DFT results

r²SCAN gives Ti4C3Sb in C2/m a DOS near E_F (about ±0.4 eV) of 0.549 states/eV per atom.
r²SCAN predicts that Cu substituting for Mg in Mg2LaZn3 in P6/mmm (1 in 12) has a DOS near E_F (about ±0.4 eV) of 0.422 states/eV per atom.
GGA-PBEsol predicts that Zr substituting for Bi in Cu3BiSe4 in I-42m (1 in 4) has a DOS near E_F (about ±0.4 eV) of 0.563 states/eV per atom.
SCAN+rVV10 gives HfFeCoGa in F-43m a DOS near E_F (about ±0.4 eV) of 0.279 states/eV per atom.
r²SCAN+D3(BJ)-ATM predicts that ZrNbCAs in P-3m1 has a DOS near E_F (about ±0.4 eV) of 0.217 states/eV per atom.
OFR2 gives Al substituting for Mn in MnCo2Ge in Fm-3m (25% Al) a DOS near E_F (about ±0.4 eV) of 0.321 states/eV per atom, a spin polarization around the Fermi energy of 75.36 %, a net spin magnetic moment per cell of 16.03 μB and a highest spin moment of any atom of 3.085 μB.
r²SCAN+rVV10 predicts that a neutral vacant manganese site in MnCo2Si in P4/mmm (32 atoms/cell) has a DOS near E_F (about ±0.4 eV) of 0.485 states/eV per atom, a net spin magnetic moment per cell of 33.22 μB and a highest spin moment of any atom of 3.112 μB.
HSE12s predicts that a neutral vacant gold site in Ba4Rh2AuZn in P-6m2 (32 atoms/cell) has a DOS near E_F (about ±0.4 eV) of 0.627 states/eV per atom.
GFN1-xTB (tight binding) gives neutral interstitial titanium in Ti2Se3 in P21/m (30 atoms/cell) (remark: doubtful: it relaxed to a cell whose proportions differ from the given one's by over 8%) a DOS near E_F (about ±0.4 eV) of 2.942 states/eV per atom.
HSE predicts that BaAg2BiP in P4/nmm has a DOS near E_F (about ±0.4 eV) of 0.188 states/eV per atom.
GGA-PBEsol gives substitutional platinum on the gold site (site 2 of 3) in YPd4Au3 in Pmma (sublattice concentration 1/12) a DOS near E_F (about ±0.4 eV) of 0.403 states/eV per atom.
DFT-LDA gives substitutional chromium on the molybdenum site (next to 6 Se) in a sheet of NbMo2Se4Te2 (sublattice concentration 1/6) (remark: doubtful: the cells may differ in a second way, such as a distortion that only some of them made, so their differences needn't come from the stated change) a DOS near E_F (about ±0.4 eV) of 0.551 states/eV per atom.
r²SCAN gives a neutral Ca vacancy (next to 6 Sn) in CaGaSn in P63/mmc (36-atom cell) a DOS near E_F (about ±0.4 eV) of 0.154 states/eV per atom.
r²SCAN predicts that a neutral vacant osmium site in ThOsSi3 in I4mm (25 atoms/cell) has a DOS near E_F (about ±0.4 eV) of 0.368 states/eV per atom.
GGA-PBEsol gives AgCuIn4 in Cccm a DOS near E_F (about ±0.4 eV) of 0.350 states/eV per atom.
r²SCAN+rVV10 predicts that FePt5Ni6 in Immm has a DOS near E_F (about ±0.4 eV) of 0.971 states/eV per atom, a spin polarization around the Fermi energy of -59.49 % and a highest spin moment of any atom of 3.332 μB.
GGA-PBEsol gives a neutral vacant titanium site (site 1 of 2) in Ti3NbPt12 in P4/mmm (32 atoms/cell) a DOS near E_F (about ±0.4 eV) of 0.543 states/eV per atom.
optB86b-vdW predicts that substitutional iron on the silicon site in Co2Si in Pnma (Fe doping level: 25%) has a DOS near E_F (about ±0.4 eV) of 0.990 states/eV per atom, a spin polarization around the Fermi energy of -7.29 %, a net spin magnetic moment per cell of 7.03 μB and a highest spin moment of any atom of 2.357 μB.
r²SCAN+rVV10 predicts that substitutional indium on the tantalum site (12-fold site) in Ta3B2 in P4/mbm (sublattice concentration 1/18) has a DOS near E_F (about ±0.4 eV) of 0.276 states/eV per atom.
r²SCAN+SOC predicts that Pb substituting for Al in Cu4Al in P213 (12.5% Pb) has a DOS near E_F (about ±0.4 eV) of 0.236 states/eV per atom.
GGA-PBEsol gives a neutral Al vacancy (site 6 of 9) in PtNiAl3 in P3m1 (45-atom cell) a DOS near E_F (about ±0.4 eV) of 0.287 states/eV per atom.
r²SCAN gives substitutional tungsten on the hafnium site in ScHf2B6 in P-31m (sublattice concentration 1/12) a DOS near E_F (about ±0.4 eV) of 0.126 states/eV per atom.
r²SCAN predicts that YRhAl4Ge2 in R-3m has a DOS near E_F (about ±0.4 eV) of 0.242 states/eV per atom.
HSE gives a neutral vacant nitrogen site in V4CP2N in P-3m1 (32 atoms/cell) a DOS near E_F (about ±0.4 eV) of 0.368 states/eV per atom.
GGA-PBEsol predicts that substitutional barium on the lanthanum site in LaPdP in P63/mmc (sublattice concentration 1/8) (remark: doubtful) has a DOS near E_F (about ±0.4 eV) of 0.238 states/eV per atom.
HSE predicts that substitutional platinum on the nickel site in TiCoNiCu in F-43m (sublattice concentration 1/8) has a DOS near E_F (about ±0.4 eV) of 0.342 states/eV per atom.
HSEsol predicts that substitutional magnesium on the titanium site (next to 4 Ir, 4 Rh and 4 Ti) in Ti3IrRh2 in P4/mmm (sublattice concentration 1/12) has a DOS near E_F (about ±0.4 eV) of 0.606 states/eV per atom.
HSE gives substitutional palladium on the silver site (next to 4 Ag, 5 Co and 3 Cu) in Co2Ag2Cu3 in Cm (sublattice concentration 1/10) a DOS near E_F (about ±0.4 eV) of 0.253 states/eV per atom.
rev-vdW-DF2 predicts that PbGe3Se6 in Pm has a DOS near E_F (about ±0.4 eV) of 0.444 states/eV per atom.
GGA-PBEsol predicts that Ni substituting for Cr in EuCr2As2 in Immm (1 in 16) has a DOS near E_F (about ±0.4 eV) of 1.486 states/eV per atom, a spin polarization around the Fermi energy of -1.30 %, a net spin magnetic moment per cell of 2.969 μB and a highest spin moment of any atom of 6.757 μB.
GGA-PBEsol predicts that substitutional silver on the nickel site (site 4 of 5) in CoPd2Ni5 in R3m (Ag doping level: 20%) has a DOS near E_F (about ±0.4 eV) of 1.297 states/eV per atom, a spin polarization around the Fermi energy of -61.49 %, a net spin magnetic moment per cell of 4.741 μB and a highest spin moment of any atom of 1.854 μB.
SOGGA gives a neutral vacant iridium site in Sc4IrCu2In in R-3m (32 atoms/cell) a DOS near E_F (about ±0.4 eV) of 0.747 states/eV per atom.